Crystal	Space group	System	Method	Result
ThCo	-	(001) film, about 8 Å thick, with Ru for the outermost Co	PBEsol	mean NN distance 2.645 Å; geometric thickness (center to center of the outermost atoms) 5.851 Å; distance from a substituted site to the nearest host atom in the film 2.641 Å
Ru3Cr	P6_3/mmc	(0001) facet, 8.4 Å thick film	PBEsol	mean NN distance 2.440 Å; vertical distance between the film's topmost and bottommost nuclei 6.181 Å; closest atom–atom distance 2.430 Å